First-principles data

Crystal; Symmetry; Method; Remark; Result
PdGa24B7N32; #1; DFT-r2SCAN; the magnetic order is undecided; net magnetic moment 0.02 μB per atom
FePt3Be2; #123; DFT-r2SCAN; -; "shear modulus 109 GPa; Young's modulus 280 GPa"
HfWO4; #65; r2SCAN+rVV10; the magnetic order is undecided; net magnetic moment 0.00 μB per atom
AISe (AgInSe2); #166; r2SCAN+rVV10; with most of the surface rearranged; "elongation of the equilibrium shape 1; flatness of the equilibrium shape 1.11; share of the equilibrium shape on its main form of face 47 %; mean surface energy of the equilibrium shape 0.444 J/m²; formation energy of a 5 nm particle -0.396 eV per atom"